When Al4 As3 P1 (C2/m) is calculated with r2SCAN meta-GGA, the formation energy is -0.29 eV/atom.

We ran DFT (PBEsol) on Ga1 In1 Sc1 Zr1 (P4mm) and found that its phonon-limited resistivity at 300 K is 33.8 μΩ cm.

When Cs1 O2 Rb1 Zn1 (I4mm) is calculated with GW (G0W0@HSE06), the calculated smallest direct gap is 4.374 eV.

When Cd1 O3 Sr2 (I4/mmm) (at a pressure of 8 GPa) is calculated with DFT (PBEsol), the mean electronic relative permittivity is 4.739, the long-wavelength refractive index (mean over directions) is 2.177 and the birefringence (extraordinary less ordinary index) is 0.010.